Simulation summary

Within HSE, Mg2Zn3S4Se (Cm) is found to have a calculated band gap of 3.2 eV.